DFT results

compound	symmetry	system	functional	result
Ru$_{7}$Rh	No. 42	-	DFT (LDA)	average DOS within approximately ±0.2 eV of the Fermi level 0.777 states/eV per atom
bismuth oxysulphide	No. 164	-2% biaxial strain in the (0001) plane	DFT-r2SCAN	lowest zone-center optical phonon frequency (negative if imaginary) 70.20 cm^-1
CaGaN	No. 129	-	r2SCAN+D3(BJ)	calculated band gap E$_{g}$ 0.0 eV
Sc4TiVNi6	C2/m	at 10 GPa	DFT-r2SCAN	lattice parameter a 8.280 angstrom; b lattice parameter 5.974 angstrom; c lattice constant 6.996 angstrom; mass density 6.337 g/cm³; mean nearest-neighbour (NN) spacing 2.450 angstrom; minimum first-shell coordination distance d$_{min}$ of Ti 2.399 angstrom